First-principles data

Q: What does r²SCAN give for the 119Sn Mössbauer spectrum of Ca5Zn2Sn [I4/mcm]?
A: The Sn isomer shift relative to CaSnO3 or SnO2 is 1.85 mm/s, the Mössbauer quadrupole splitting of tin is -0.24 mm/s, the tin electric field gradient (Vzz) is 2.85 ×10²¹ V/m² and the tin electric field gradient (EFG) asymmetry parameter is 0.00.

Task: estimate the r²SCAN result for the 119Sn nuclear gamma resonance (NGR) spectrum of Ba5Ga2Al3Sn intermetallic [P-6m2, #187].
Answer: Sn isomer shift relative to CaSnO3 or SnO2 1.95 mm/s, Mössbauer quadrupole splitting of tin -0.14 mm/s, tin electric field gradient (Vzz) 1.72 ×10²¹ V/m² and tin electric field gradient (EFG) asymmetry parameter 0.00